Calculated properties

Calculations on Si_Zr in baddeleyite (ZrO2) (charge +1, spin 1/2, about C1 symmetry, nucleus: Zr with 7 O at 2.04 to 2.30 Å, 3.51 Å from the atom with the most spin) with r2SCAN on HSE06 geometries yield a ⁹¹Zr quadrupole coupling constant CQ of -25.3 MHz and a Voronoi spin population of the atom of -0.001 electrons.